Task: estimate the r2SCAN result for TiCu4SiSe2Te4 (space group Cm, no. 8).
Answer: atomic volume 23.7 A^3/atom

Q: What does r2SCAN give for a neutral Sc vacancy (site 1 of 2) in MgSc4Cu5 (space group P4/mmm) (40-atom cell, from the pure elements) (remark: doubtful)?
A: The formation energy is 2.51 eV.

Q: What does PET-OMat-S (machine-learned potential) give for the Co-Ni compound CoNi3 (space group R-3m, no. 166)?
A: The atomic volume is 10.8 A^3/atom.

Q: What does r2SCAN give for the (110) surface of magnesium zinc nitride (Mg2ZnN2) (space group I4/mmm, no. 139) (thickness t = 6.6 Å)?
A: The VBM depth below vacuum is 4.52 eV.

Q: What does HSE06 give for Ag replacing Mg in magnesium zinc selenide (MgZnSe2) (space group I-42d, no. 122) (1 of 8 replaced)?
A: The calculated maximum bandgap in the neighbourhood of the Fermi energy is 2.235 eV, the calculated E_gap (HOMO-LUMO) is 0.000 eV, the net spin magnetic moment per cell is 1 Bohr magnetons and the maximum local spin moment is 0.137 Bohr magnetons.

Q: What does r2SCAN give for V3CrFe10 (space group Amm2) (remark: doubtful)?
A: The magnetization M is 1.47 μB per atom.

Q: What does r2SCAN give for the Ca-Zn-Ga compound Ca5Zn4Ga (space group P4/mmm, no. 123)?
A: The atomic volume is 24.4 A^3/atom.

Q: What does r2SCAN+D3(BJ)-ATM give for Ca3SeC3(11-20) (space group P-6m2, no. 187) (thickness t = 10.1 Å)?
A: The E_surf is 1.07 J m-2.

Task: estimate the PBEsol result for a neutral vacancy on the Mg sublattice (site 4 of 7) in Mg-Y-Sn compound Mg14YSn (space group Amm2, no. 38) (cell size N_atoms = 32).
Answer: mean density of states in a window of roughly ±0.4 eV centred on EF 0.459 states/eV per atom

Task: estimate the r2SCAN+D3(BJ)-ATM result for the Ti-In-Ga compound Ti5In4Ga (space group P4/mmm, no. 123).
Answer: formation enthalpy -0.33 eV atom⁻¹

Task: estimate the r2SCAN+SOC result for the (110) surface of Ta-W-Mo compound TaW2Mo (space group Fm-3m, no. 225) (thickness t = 9.0 Å) (remark: doubtful).
Answer: mean density of states in a window of roughly ±0.2 eV centred on EF 0.641 states/eV per atom

Q: What does r2SCAN give for Ga8Ag3CuV2Zr2 (space group Fmm2, no. 42) (remark: doubtful: the cells may be in different spin or electronic states, so their differences needn't come from the stated change)?
A: The atomic volume is 16.5 A^3/atom.

Task: estimate the PBEsol result for the (001) surface of vanadium silver sulfide (V4AgS8) (space group I-4m2, no. 119) (thickness t = 9.6 Å).
Answer: E_surf 0.25 J m-2

Q: What does PBEsol give for the Ti-Mo compound Ti5Mo (space group P-1, no. 2)?
A: The mean density of states in a window of roughly ±0.2 eV centred on EF is 1.247 states/eV per atom.

Task: estimate the WC result for Br replacing S (next to 1 Cu and 3 Sc) in yttrium scandium copper sulfide (YSc4CuS8) (space group R3m, no. 160) (1 of 16 replaced) (remark: doubtful: it includes the strain energy of another functional's geometry).
Answer: energy of substitution 0.17 eV

Task: estimate the LDA result for the (100) surface of Ni-Al compound NiAl2 (space group I4/mmm, no. 139) (thickness t = 10.0 Å).
Answer: work function φ 4.73 eV